Computed values

Within TM, LiSrCuCl5F [P1] is found to have a maximum site-projected spin moment of 0.802 Bohr magnetons. Mg2Mn2S3Se [R3m] was studied in SOGGA (remark: not the ground state), where its maximum site-projected spin moment equals 4.282 Bohr magnetons. Within HSE06, Ba2OsBiO6 [R-3] (+0.75% uniaxial strain along [1-100]) (remark: not the ground state) is found to have a maximum site-projected spin moment of 1.695 Bohr magnetons, a strain-induced change in total energy of 0.094 meV per atom and a uniaxial stress σ (positive in tension) of 0.722 GPa. stranskiite (CuZn2As2O8) was studied in mTASK, where its maximum site-projected spin moment equals 0.697 Bohr magnetons.